DFT results

crystal & space group & system & functional & remark & result \\
\hline
the aqueous cleavage of the Si-N bond of Si(CH3)(OH)2-NHSiH3 (a cluster model of SiCN) by OH⁻ & - & 3 further explicit waters, etchant at 1 mol/L, associative path & DLPNO-CCSD(T)/CBS//B3LYP-D4 plus ωB97M-V/SMD solvation & this method missed its lab check; ωB97M-V's Si-N barriers are far below those from measured etch rates & free energy of activation ΔG_act (25 °C, max. rise from reactants or any prior minimum) 70.2 kJ mol⁻¹; log10 of the Eyring rate constant per bond (s⁻¹) at 25 °C and 1 M etchant 0.5 \\
Ge–Ge bond scission by NH2O⁻ in water for the germanium model cluster Ge(GeH3)(OH)2–GeH3 & - & 3 additional explicit water molecules, 1 M etchant, associative mechanism & r²SCAN-D4/SMD//B3LYP-D4 & this method missed its lab check & ΔGRC relative to isolated reactants (T = 25 °C) -10.0 kJ mol⁻¹; G_rel of the 1st intermediate (adduct, T = 25 °C, referenced to separated reactants) 6.9 kJ mol⁻¹; G_rel of the second TS (Ge–Ge bond rupture, 25 °C, zero at the isolated reactants) 51.9 kJ mol⁻¹; G(INT2) − G(separated reactants) at 25 °C (bond broken, new group on the center) 40.6 kJ mol⁻¹; ΔG‡ for H transfer via TS3 measured from the separated reactants at 25 °C 56.3 kJ mol⁻¹; Gibbs free energy of the product complex relative to the separated reactants at 25 °C -2.3 kJ mol⁻¹ \\
clean Ru(0001) compared with amorphous Ta2O5 with an OH density of 4.7 nm⁻² & - & initial uptake of tricarbonyl(2,3-dimethylbutadiene)ruthenium with no inhibitor, precursor pressure of 10 Pa & transition-state theory on r²SCAN+rVV10 (no better than guessing on published processes) & this method missed its lab check on sticking probabilities; first steps on ideal surfaces, not a film's selectivity; one patch of a glass that a learned potential made; the limits are for a further step that takes 1 s or no time; the slab has a lower form; this approach missed its lab check on selectivity; uptake on Ru(0001) may be too high; uptake on Ta2O5 may be too low & lower limit of log10 r_uptake(Ru(0001)) − log10 r_uptake(Ta2O5) at 150 °C 3.4; lower limit of log10 r_uptake(Ru(0001)) − log10 r_uptake(Ta2O5) at 250 °C 4.0; lower limit of log10 r_uptake(Ru(0001)) − log10 r_uptake(Ta2O5) at 350 °C 4.3; upper bound of log_10(r_Ru(0001)/r_Ta2O5), r = uptake rate, at 150 °C 6.2; upper bound of log_10(r_Ru(0001)/r_Ta2O5), r = uptake rate, at 250 °C 8.7; upper bound of log_10(r_Ru(0001)/r_Ta2O5), r = uptake rate, at 350 °C 10.4 \\
cyclo[C(C(C)(CH3))CCC(CH2)CHCH]_ad + O_ad → cyclo[C(C(C)(CH3))CCC(CH)CHCH]_ad + OH_ad on the (0001) surface of Ru & - & - & rev-vdW-DF2 & not checked against measurements & reaction energy relative to isolated adsorbed species, without coadsorbate interactions 1.10 eV \\
Si0.5Ge0.5(100)-(2×1), with one H on each dimer atom versus amorphous HfO2 with 6.7 OH per nm² & - & initial uptake of tetrakis(dimethylamido)hafnium after the inhibitor butanethiol (100 Pa; a full layer wherever it stays), precursor pressure of 10 Pa & transition-state theory on ωB97M-V//r²SCAN+rVV10 (no better than guessing on published processes) & r2SCAN+rVV10 missed its lab check on sticking probabilities; first steps on ideal surfaces, not a film's selectivity; one patch of a glass that a learned potential made; the limits are for a further step that takes 1 s or no time; this approach missed its lab check on selectivity; uptake on H-terminated SiGe may be too low; uptake on HfO2 may be too low & lower bound on the uptake rate ratio of hydrogen-terminated SiGe to HfO2 at 250 °C (in orders of magnitude) -4.8; lower bound on the uptake rate ratio of hydrogen-terminated SiGe to HfO2 at 350 °C (in orders of magnitude) -5.0; upper limit at 250 °C of the common logarithm of the rate of uptake on SiGe with H termination normalised to that on HfO2 -1.9; upper limit at 350 °C of the common logarithm of the rate of uptake on SiGe with H termination normalised to that on HfO2 -0.8 \\
H-covered 3C-SiC(001)-2×1 & - & band of the Si-H stretch of SiH bonded to two C and Si (one mode per cell) at the reacting site after the step CH3(g) + H* → CH4(g) (at a surface Si atom), 1.5 nm² cell & rev-vdW-DF2 & the product may have lower forms & harmonic normal-mode frequency 2096 cm⁻¹ \\
gaseous Ti(iPr)(OMe)3 & - & name: isopropyltrimethoxotitanium & ωB97M-V//ωB97X-D3(BJ) & not checked against measurements & ionisation energy (vertical) 8.20 eV; AIE 7.33 eV; electron affinity (adiabatic) 0.42 eV; anion VDE 1.21 eV \\
gaseous ZnH(SiH3) & - & name: hydrido(silyl)zinc & PBE0-D3(BJ)//ωB97X-D3(BJ) & not checked against measurements & ionisation energy (vertical) 9.45 eV; AIE 8.93 eV; electron affinity (adiabatic) 0.13 eV; anion VDE 0.74 eV \\
nickel disilicide & Fm-3m, No. 225 & freestanding 2.87-nm-thick (100)-oriented thin film, 21 atomic layers thick, Si-terminated top and bottom, current in the [011] direction at 300 K & RPBE on rescaled r²SCAN geometries & not checked against measurements & ballistic conductance per unit width 22.7 G₀/nm; ballistic conductance normalised to cross-sectional area 0.602 ×10¹⁵ S/m²; ballistic conductance per area normalized to the bulk value 1.01; conductivity ratio σ/σ_bulk assuming equal, constant relaxation times 0.953 \\
Al2O3 on GaN(0001) & - & O atom (bonded to 3 Al at 1.77 to 1.84 Å; 1.1 Å into the amorphous Al2O3 from the interface at the N face (000-1) of GaN) in a stack & r²SCAN ΔSCF on HSE06 geometries & atoms' shifts narrowly missed their lab check; one small model of the interface; the glass has partly ordered & O 1s binding energy shift relative to the average inside the amorphous Al2O3 0.21 eV \\
gaseous TiCl3(OMe) & - & name: trichloro(methoxo)titanium & CCSD(T)//ωB97X-D3(BJ) & not checked against measurements; a large triples correction & electron affinity (adiabatic) 2.07 eV; anion VDE 2.65 eV \\
w-GaN with 6.25% Hf and 2.08% compensating vacancies on the cation sublattice & - & unstressed, one Ga44Hf3N48 SQS, uniform polarity inversion across the flat-layer hexagonal state & DFT (PBEsol) & the same calculation in r2SCAN+rVV10 missed its lab check; real films switch at far lower fields & intrinsic Ec from the steepest slope of the path (forward) 30.6 MV/cm; Ec (intrinsic, max. path slope, backward) 30.6 MV/cm \\
isolated Mo⁰–Ag⁰ atom pair & - & lowest-energy state found, classical scattering from the repulsive branch, as a function of c.m. collision energy & scalar-relativistic ωB97M-V & not checked against measurements & cross section for momentum transfer at an energy of 100 eV 4.85 Å²; cross section for momentum transfer at an energy of 300 eV 3.11 Å²; cross section for momentum transfer at an energy of 1000 eV 1.81 Å²; cross section for momentum transfer at an energy of 3000 eV 0.982 Å² \\
the gas-phase reaction La(NEt2)3 → La(NEt2)2 + NEt2 & - & - & ωB97M-V//PBE0-D3(BJ) & not checked against measurements & bond dissociation enthalpy at 298 K 345.4 kJ mol⁻¹; G(products) − G(reactants) at 298 K and 1 bar 286 kJ mol⁻¹; G(products) − G(reactants) at 500 K and 1 bar 243 kJ mol⁻¹; G(products) − G(reactants) at 700 K and 1 bar 201 kJ mol⁻¹ \\
added Mo atom in a-Ta2N & - & inserted into the largest voids, then relaxed, average over sites & RPBE on r²SCAN geometries & not checked against measurements; a learned potential made the glass & solution energy with respect to elemental bulk Mo 0.62 eV \\
polar Pca2₁ phase of HfO2 with 12.5 cat.% Nd and compensating vacancies on 3.12% of O sites & - & zero stress, single Hf28Nd4O62 SQS, homogeneous polarization switching via Pbcm, O ions crossing the cation planes & r²SCAN+rVV10 & the polar phase is strongly distorted; includes an atom's hop to another site; 4f levels left out & average volume per cation in the transition-state structure 33.81 Å^3; calculated E_gap (at the transition state) 3.6 eV \\
amorphous In-Ga-Zn oxide (In:Ga:Zn = 1:3:2) & - & Ga atom (bonded to 5 O at 1.86 to 2.09 Å), defect-free, quenched sample 5 & HSE06 on r²SCAN geometries & such values missed their lab check; a learned potential made the glass & NQCC C_Q for Ga-71 13.7 MHz \\
reaction Ta((CH3)3CN)(NH3)* → Ta((CH3)3CN)(NH2)* + H* on N-terminated ε-TaN(10-11) & - & - & r²SCAN+rVV10//rev-vdW-DF2 & the same calculation in rev-vdW-DF2 missed its lab check & activation energy from the adsorbed reactant 0.64 eV \\
paratellurite (tellurium dioxide) & - & scandium on the tellurium site & r2SCAN meta-GGA & this charge state isn't settled & nearest-neighbour Sc–O distance, charge state +2 2.08 Å; displacement of Sc from the lattice site in charge state +2 0.74 Å; nearest-neighbour Sc–O distance, charge state -1 1.94 Å; displacement of Sc from the lattice site in charge state -1 0.10 Å \\
Si(001)-(2×1) with SB steps having rebonded edges and H passivation away from the reaction site & - & reaction SiH2Cl2(g) → SiHCl2* + H* (dissociative adsorption) at two neighbouring rebonded atoms at a step's foot (bare Si and bare Si), A = 4.73 nm² per surface cell & rev-vdW-DF2//r²SCAN+rVV10 & not checked against measurements & precursor-state adsorption energy before reaction (negative = bound) -0.40 eV; reaction energy relative to the separated reactants -2.66 eV \\
initially bare α-Al2O3(0001) slab carrying 7.3 adsorbed HBr per nm² & - & surface area of 1.37 nm² per cell & r²SCAN+rVV10 & a rebuilt layer, which a real surface needn't reach & shift of the vacuum level from the unmodified surface, relative to the potential deep in the slab 2.35 eV \\
a 2-atom Pd cluster on W(110) & - & lowest form found, unreacted with the surface & r²SCAN+rVV10 & this method missed its lab check & energy released per atom when isolated adatoms aggregate into the cluster (positive if exothermic) 0.05 eV; dissociation energy for loss of one atom as an isolated adatom 0.09 eV; mean adsorption energy per atom relative to free atoms (positive = exothermic) 5.08 eV \\
Si atom at an interstitial site inside a suspended 2H-WS2 monolayer & - & - & HSE06 hybrid DFT & the same atoms are lower as another defect; such values missed their lab check & (+/0) charge transition level above the VBM 0.45 eV; (+/0) charge transition level below the CBM 1.92 eV; vacuum-referenced (+1/0) charge transition level -5.67 eV \\
Pt2CuAl & P4/mmm, No. 123 & - & DFT (PBEsol) & - & unit-cell edge length a 3.939 Å; unit-cell parameter c 3.509 Å \\
low-density a-InGaZnO4 (ρ = 5.53 g/cm³) & - & O atom (bonded to 3 In and 1 Zn; 3.71 Å from the defect) at interstitial H (charge -1; as H on metal; nearest metals In at 1.8 Å, In at 2.1 Å, Zn at 2.9 Å, In at 3.4 Å and In at 3.5 Å) & r2SCAN meta-GGA & such values missed their lab check; a learned potential made the glass; usually not the lowest form at this charge & electric quadrupole coupling constant C_Q of the O-17 nucleus 2.74 MHz; quadrupolar asymmetry parameter ηQ 0.55 \\
wurtzite zinc oxide & - & arsenic on the zinc site, dopant-favourable growth limit, (Δμ_As, Δμ_Zn) = (0, -1) eV with respect to the elements & r²SCAN with HSE06 band edges & an unsure finite-size correction; not checked against measurements & defect formation energy ΔHD,q (q = +3, EF = EV) -3.60 eV; formation energy for EF in the middle of the band gap 0.22 eV \\
decomposition of adsorbed Mo(C6H6)(CO)3 to adsorbed Mo(CO)3 and adsorbed C6H6 on the Mo(110) surface & - & - & harmonic transition-state theory on RPBE//rev-vdW-DF2 & it probably has a faster way to split; only an estimate, as no saddle converged & decadic logarithm of the forward rate coefficient in s⁻¹ at 200 °C 2.5; decadic logarithm of the forward rate coefficient in s⁻¹ at 300 °C 4.5; decadic logarithm of the forward rate coefficient in s⁻¹ at 400 °C 6.0; log10 of the backward rate constant in site⁻¹ s⁻¹ at 300 °C and unit coverages -1.3; log10 of the reactive sticking coefficient at 300 °C 0.0 \\
amorphous oxide of In and Ga in the atomic ratio 2:1 & - & H atom (neighbours In at 1.88 Å (which has 5 O), In at 1.93 Å (5 O); nearest O at 2.80 and 2.83 Å) at an O vacancy holding one H (charge 0; as H on metal; the missing O was bonded to 2 In and 1 Ga; nearest metals In at 1.9 Å, In at 2.0 Å, Ga at 2.7 Å, In at 3.4 Å and In at 3.6 Å) & r2SCAN meta-GGA & a learned potential made the glass; it may ionize in a larger cell; this form is never the stable one in HSE06 & local s spin magnetization inside the PAW sphere 0.006 electrons \\
rhombohedral lithium niobate & R3c, No. 161 & chromium on the lithium site & r2SCAN meta-GGA & - & no. of unpaired e⁻ (charge +5) 0.0; no. of unpaired e⁻ (charge +4) 1; no. of unpaired e⁻ (charge +3) 2; no. of unpaired e⁻ (charge +2) 3; no. of unpaired e⁻ (charge +1) 2; local magnetic moment on the Cr atom in charge state +4, within its PAW sphere 1.09 Bohr magnetons \\
β-Ga2O3 (C2/m) with substitutional Nb_Ga at a concentration of 1.6×10²¹ cm⁻³ (4.17% of Ga sites) & - & periodic supercell, dopant charge state q = 0, site next to 6 O, undoped r2SCAN cell parameters, site point group m, SOC not included & TASK on r²SCAN geometries & not checked against measurements; dopant states pin the Fermi level, so the carrier count is an estimate & calculated average energy above Ev of the dopant-induced gap band in the majority-spin channel 3.93 eV; calculated in-gap impurity band minimum above the VBM (majority spin) 3.87 eV; calculated majority-spin in-gap impurity band maximum above the valence band edge 3.96 eV; fractional occupancy f of the majority-spin impurity band within the gap 100 %; fraction of the majority-spin in-gap impurity band localized on Nb 82 %; contribution from the neighbours of Nb to the impurity band in the band gap (majority spin) 8 % \\
L12 Ni3Si(111) with a flat, clean surface & - & primitive surface unit cell & r²SCAN + Boltzmann transport & this method missed its lab check on pure metals & degree of diffuse electron scattering, 1 - p (0 when purely specular) 0.633; surface-scattering contribution to the resistivity–thickness product per surface, thick-film limit 31.91 μΩ cm nm; diffuse fraction (1 − p) for the unrelaxed atomic positions, 0 for mirror-like reflection 0.636; slope of film resistivity versus inverse thickness per surface, thick-film limit, if surface scattering were fully diffuse 50.37 μΩ cm nm \\
gaseous VO(OiPr)3⁺ & - & doublet, cation of: triisopropoxooxovanadium & ωB97X-D3(BJ) & - & q_Hirshfeld(V) 0.63 e; Hirshfeld net atomic charge of the lone O substituent at the central V -0.26 e; least positive Hirshfeld charge on one isopropoxo ligand 0.08 e; most positive Hirshfeld charge on one isopropoxo ligand 0.46 e; Hirshfeld spin density on V -0.03; unpaired spin population on the terminal O of the central V from Hirshfeld analysis 0.03 \\